DFT results

Crystal & Symmetry & Functional & Cell volume per atom [Å^3/atom] \\
\hline
Mg₂ZnCdS₃Se & Amm2 & GGA-PBEsol & 23 \\
Ca₂ZnCdAs₂ & P2/m & HSE06 hybrid DFT & 25 \\
ordered Mg₀.₅Hg₀.₅Se & Cm & HSE06 hybrid DFT & 28 \\
Bi2SiO5 & Cmc21 & HSE06 hybrid DFT & 14 \\
Nb8Mo6FeNi & Fmmm & MACE-MPA-0 (machine-learned potential) & 16 \\
KRb₃Cu₂Au₂Cl₄Br₈ & P4̄m2 & MACE-MPA-0+D3(BJ) (machine-learned potential) & 30 \\
CsYCdBr₆ & P312 & PET-OMAD-S (machine-learned potential) & 39 \\
Cd4ZrSc3Bi4 & I-42m & BEEF-vdW & 27 \\
SrTaNO₂ & Pmc2₁ & AM05 & 13 \\
NbTa4Mo4 & Imm2 & r2SCAN meta-GGA & 17 \\
CaGa₂Al & Pnma & r2SCAN meta-GGA & 21 \\
MgRuNiGa & F4̄3m & GGA-PBEsol & 13 \\